## gas-phase reaction Al(OtBu)3 + HF → AlF(OtBu)2 + tBuOH
CCSD(T)//PBE0-D3(BJ) results
remark: not checked against measurements
reaction enthalpy at 298 K: -40.4 kJ/mol

## Si(111), with one F on each top Si atom, etch step (*Si)3SiF + CF3(g) → (*Si)2SiF(CF3) + *Si• (CF3• breaking the Si-Si back bond), 1.15 nm² cell
HSE06-D3(BJ)//r2SCAN+rVV10 with a CCSD(T) cluster correction results
remark: this method missed its lab check on barriers; semilocal DFT tends to lower or remove radicals' barriers
activation barrier (from the adsorbed state): 1.02 eV
transition-state energy (relative to the separated reactants): 0.90 eV
overall barrier (largest rise from any state to a later one): 1.02 eV